Calculated properties

DFT (LDA) run on (100)-oriented Nb2WSi2 surface (P4/mbm, tetragonal), thickness t = 9.8 Å finished: DOS within ~0.2 eV of EF = 0.558 states/eV per atom
DFT (LDA) run on GeBiGaTe4 (C2/m, monoclinic), two-dimensional crystal, 1L nanosheet finished: DOS within ~0.2 eV of EF = 0.321 states/eV per atom
optB88-vdW run on PdNiP, slab cut parallel to the (100) plane, slab thickness of about 14 Å, indexed in the ordered cell, Ni atoms nearest the surface replaced with Pt finished: DOS within ~0.2 eV of EF = 0.418 states/eV per atom
DFT-PBEsol run on (001)-oriented Pd6NiIn5 surface (Immm, orthorhombic), thickness t = 19.4 Å finished: DOS within ~0.2 eV of EF = 0.485 states/eV per atom
DFT-HSE06 run on In4AsSb3 (C2/m), (010) surface, 4.2 Å film (remark: doubtful) finished: DOS within ~0.2 eV of EF = 0.220 states/eV per atom
DFT-r2SCAN run on Ti4FeNi, slab cut parallel to the (110) plane, with a thickness of about 8 Å finished: DOS within ~0.2 eV of EF = 1.063 states/eV per atom
DFT (LDA) run on ScPd2Pb (Fm-3m), (110) surface, 9.3 Å film finished: DOS within ~0.2 eV of EF = 0.622 states/eV per atom
r2SCAN+SOC run on Au3In3Sn (R-3), (10-11) surface, 13.1 Å film (remark: doubtful) finished: DOS within ~0.2 eV of EF = 0.379 states/eV per atom
DFT-PBEsol run on FeRh2Ge, slab cut parallel to the (100) plane, slab thickness of about 8 Å, indexed in the ordered cell, Fe atoms nearest the surface replaced with Mn finished: DOS within ~0.2 eV of EF = 0.730 states/eV per atom, electron spin polarization in an energy window around EF = -11.79 %, highest spin magnetic moment among all atomic sites = 4.013 μB
rVV10 run on CaNiAsN (P4/nmm), (100) surface, 3.7 Å film finished: DOS within ~0.2 eV of EF = 0.184 states/eV per atom
DFT-r2SCAN run on YPd6Zn5, slab cut parallel to the (010) plane, thickness ≈ 12 Å, indexed as {110} in the underlying tetragonal cell finished: DOS within ~0.2 eV of EF = 0.396 states/eV per atom
DFT-HSE06 run on (010)-oriented Ti2Ni2GeSi surface (Pmc2_1, orthorhombic), thickness t = 21.1 Å finished: DOS within ~0.2 eV of EF = 0.226 states/eV per atom
rev-vdW-DF2 run on (001)-oriented Nb2WMo8 surface (C2/m, monoclinic), thickness t = 6.8 Å finished: DOS within ~0.2 eV of EF = 1.113 states/eV per atom
DFT-r2SCAN run on (11-20)-oriented GeSi3C surface (R-3m, rhombohedral), thickness t = 5.4 Å finished: DOS within ~0.2 eV of EF = 0.273 states/eV per atom
DFT-r2SCAN run on HfIn2, slab cut parallel to the (010) plane, approx. thickness 14 Å, Al instead of the outermost In finished: DOS within ~0.2 eV of EF = 0.342 states/eV per atom
DFT-PBEsol run on WRu2Si, slab cut parallel to the (110) plane, slab thickness of about 8 Å, indexed in the ordered cell, Ru atoms nearest the surface replaced with Ni (remark: doubtful) finished: DOS within ~0.2 eV of EF = 0.610 states/eV per atom
DFT (LDA) run on Zr2TiN (Immm, orthorhombic) finished: DOS within ~0.2 eV of EF = 0.811 states/eV per atom, Fermi-surface average of vF = 2.798 10⁵ m/s
DFT-r2SCAN run on (10-10)-oriented MgSc2B6 surface (P6/mmm, hexagonal), thickness t = 4.7 Å finished: DOS within ~0.2 eV of EF = 0.456 states/eV per atom
DFT-r2SCAN run on CoNiAs (F-43m), (110) surface, 3.8 Å film finished: DOS within ~0.2 eV of EF = 0.799 states/eV per atom
DFT-r2SCAN run on (110)-oriented Co4Pd3 surface (Immm, orthorhombic), thickness t = 10.5 Å finished: DOS within ~0.2 eV of EF = 0.766 states/eV per atom, electron spin polarization in an energy window around EF = -67.59 %, highest spin magnetic moment among all atomic sites = 2.092 μB
DFT-PBEsol run on (010)-oriented CrIr5 surface (Cmmm, orthorhombic), thickness t = 17.0 Å finished: DOS within ~0.2 eV of EF = 0.967 states/eV per atom, electron spin polarization in an energy window around EF = 17.85 %, highest spin magnetic moment among all atomic sites = 1.100 μB
MGGAC run on (001)-oriented AuAl8 surface (I4/mmm, tetragonal), thickness t = 6.0 Å (remark: doubtful) finished: DOS within ~0.2 eV of EF = 0.363 states/eV per atom
vdW-DF3-opt2 run on TaH2, (111) film, about 10 Å thick, with O for the outermost H finished: DOS within ~0.2 eV of EF = 0.428 states/eV per atom
DFT-PBEsol run on (010)-oriented MoNiB2 surface (P2_1/m, monoclinic), thickness t = 7.6 Å finished: DOS within ~0.2 eV of EF = 0.473 states/eV per atom
DFT-r2SCAN run on (110)-oriented Ca3AgIn2 surface (P4/mmm, tetragonal), thickness t = 13.1 Å (remark: doubtful) finished: DOS within ~0.2 eV of EF = 0.513 states/eV per atom
DFT-r2SCAN run on (100)-oriented BaPt2Al2 surface (P4/nmm, tetragonal), thickness t = 8.9 Å (remark: doubtful) finished: DOS within ~0.2 eV of EF = 0.423 states/eV per atom
DFT-r2SCAN run on (010)-oriented TaVWSi6 surface (Fmm2, orthorhombic), thickness t = 7.9 Å finished: DOS within ~0.2 eV of EF = 0.560 states/eV per atom
r2SCAN+rVV10 run on (010)-oriented Y6PSe3S2 surface (C2/m, monoclinic), thickness t = 17.7 Å finished: DOS within ~0.2 eV of EF = 0.431 states/eV per atom
vdW-DF3-opt1 run on (010)-oriented Hf2ZrRhAu2Al3 surface (Amm2, orthorhombic), thickness t = 17.4 Å finished: DOS within ~0.2 eV of EF = 0.578 states/eV per atom
DFT-HSE06 run on (10-10)-oriented Sc3Au2CuZn3 surface (P-62m, hexagonal), thickness t = 18.2 Å finished: DOS within ~0.2 eV of EF = 0.543 states/eV per atom
DFT (LDA) run on (010)-oriented Al2AsSb surface (R-3m, rhombohedral), thickness t = 9.5 Å (remark: doubtful) finished: DOS within ~0.2 eV of EF = 0.398 states/eV per atom
DFT-r2SCAN run on Heusler YAu2In (Fm-3m, cubic) finished: DOS within ~0.2 eV of EF = 0.400 states/eV per atom, Fermi-surface average of vF = 8.982 10⁵ m/s